First-principles data

* Cl-terminated Si(001)-(2×1), reaction GeH4(g) + Cl* → GeH3* + HCl(g) (exchange with a surface group; the two bonds swap partners) at a surface Ge atom next to Si, surface cell area 2.36 nm²: ωB97M-V//r2SCAN+rVV10 (remark: not checked against measurements) activation barrier (from the adsorbed state) 1.60 eV, transition-state energy (relative to the separated reactants) 1.44 eV, reverse barrier (from the adsorbed products) 1.33 eV
* a-SiO2 with 4.1 F atoms/nm², etch step (*O)SiF3 + CHF3(g) → *OCHF2 + SiF4(g) (CHF3 breaking the last Si-O back bond; once the site has reacted with 1 HF), Si site with initial Si-F bond lengths of 1.56, 1.57 and 1.57 Å and Si-O of 1.61 Å, cleavage of the 1.61 Å bond, 1.45 nm² surface cell: RPBE//r2SCAN+rVV10 (remark: r2SCAN+rVV10 missed its lab check on barriers; one patch of a glass that a learned potential made; one site of one small amorphous model; the surface is metastable, as it has a lower form) activation barrier (from the adsorbed state) 2.94 eV, transition-state energy (relative to the separated reactants) 3.20 eV, reverse barrier (from the adsorbed products) 3.12 eV, overall barrier (largest rise from any state to a later one, desorption included) 3.20 eV
* otherwise H-terminated 4H-SiC(0001) with bilayer steps, reaction SiHCl3(g) → SiCl3* + H* (dissociative adsorption; SiCl3 goes to the C atom and H to the Si atom) at an atom of a step's edge and the lower terrace's nearest (bare C and bare Si), surface cell area 2.62 nm²: rev-vdW-DF2//r2SCAN+rVV10 (remark: r2SCAN+rVV10 missed its lab check on barriers) activation barrier (from the adsorbed state) 0.06 eV, transition-state energy (relative to the separated reactants) -0.34 eV, reverse barrier 2.25 eV, overall barrier (largest rise from any state to a later one) 0.06 eV
* otherwise H-passivated Si(110) surface, reaction H2Se(g) → SeH* + H* (dissociative adsorption) at two bonded surface atoms (bare Si and bare Si), surface cell area 1.25 nm²: HSE06-D3(BJ)//r2SCAN+rVV10 (remark: r2SCAN+rVV10 missed its lab check on barriers) activation barrier (from the adsorbed state) 0.07 eV, transition-state energy (relative to the separated reactants) -0.90 eV, reverse barrier 2.04 eV
* bare TiN(100), reaction HexSH → C6H13S* + H* (by S-H scission, with the H going to the surface's N; HexSH = hexanethiol), 1.16 nm² cell: RPBE//r2SCAN+rVV10 (remark: r2SCAN+rVV10 missed its lab check on barriers; crowded by its periodic images) activation barrier (from the adsorbed state) 0.31 eV
* β-Si3N4(0001), surface coverage 6.0 NH2 nm⁻² and 6.0 NH nm⁻², reaction N-Hf(C5H5)(NMe2)2* + N2H4 → N-Hf(C5H5)(NMe2)(NHNH2)* + HNMe2 (co-reactant's ligand exchange; following N-H* + HfCp(NMe2)3 → N-Hf(C5H5)(NMe2)2* + HNMe2; the grafted Hf is bonded to one NH of the surface), surface cell area 1.50 nm²: rev-vdW-DF2//r2SCAN+rVV10 (remark: r2SCAN+rVV10 missed its lab check on barriers) activation barrier (from the adsorbed state) 0.91 eV, transition-state energy (relative to the separated reactants) 0.46 eV, reverse barrier (from the adsorbed products) 0.43 eV, overall barrier (largest rise from any state to a later one, desorption included) 0.91 eV
* bare Mo(110) slab, reaction PhPO3H2 → C6H6O3P* + H* (by C-H scission; PhPO3H2 = phenylphosphonic acid), 1.12 nm² surface unit cell: optB88-vdW//r2SCAN+rVV10 (remark: r2SCAN+rVV10 missed its lab check on barriers) activation barrier (from the adsorbed state) 0.90 eV, transition-state energy (relative to the separated reactants) -2.66 eV
* H-passivated GaN(0001), except at the reaction site, reaction GaCl(g) + NH2* → NH(GaHCl)* (insertion in a surface bond) at a surface Ga atom, H on 3 of every 4 surface atoms, including a neighbouring Ga, 1.05 nm² slab cell: RPBE//r2SCAN+rVV10 (remark: not checked against measurements; the surface rearranged as it relaxed) activation barrier (from the adsorbed state) 2.87 eV, transition-state energy (relative to the separated reactants) 1.69 eV, reverse barrier 1.67 eV
* OH-covered Cu2O(100) (5.6 bridging OH per nm²), a model for native Cu oxide, reaction Hf(OtBu)4 → Hf(OtBu)3* + OtBu* (with further changes of bonds; Hf(OtBu)4 = tetrakis(tert-butoxo)hafnium), 1.43 nm² surface unit cell: r2SCAN+rVV10 (remark: this method missed its lab check on barriers; crowded by its periodic images; includes a rearrangement of the surface) activation barrier (from the adsorbed state) 0.67 eV
* bare Ru(0001) slab, reaction Si(nBu)(OH)3 → C4H11O3Si* + H* (by O-H scission; Si(nBu)(OH)3 = butyltrihydroxysilane), 1.01 nm² surface unit cell: rev-vdW-DF2//r2SCAN+rVV10 (remark: r2SCAN+rVV10 missed its lab check on barriers) activation barrier (from the adsorbed state) 0.47 eV, transition-state energy (relative to the separated reactants) -0.86 eV
* anatase TiO2(001) with a terminal hydroxyl coverage of 4.7 OH/nm², reaction O-H* + MoO2Cl2 → O-MoO2Cl* + HCl (first ligand exchange), surface cell area 1.28 nm²: rev-vdW-DF2//r2SCAN+rVV10 (remark: r2SCAN+rVV10 missed its lab check on barriers; a more strongly bound state lies off this path) activation barrier (from the adsorbed state) 0.54 eV, overall barrier (largest rise from any state to a later one, desorption included) 0.68 eV
* amorphous Al2O3 with 7.2 OH per nm², reaction O-H* + MoOCl4 → O-MoOCl3* + HCl at a full inhibitor layer of acetylacetone (enol) (bound by Hacac + OH* → C5H7O2* + H2O; 3.6 per nm²), less one molecule per cell,, 1.11 nm² cell: HSE06-D3(BJ)//r2SCAN+rVV10 (remark: not checked against measurements; from a constrained structure, not a true saddle; its electronic state is in doubt; one patch of a glass that a learned potential made; the slab has a lower form) activation barrier (from the adsorbed state) 0.09 eV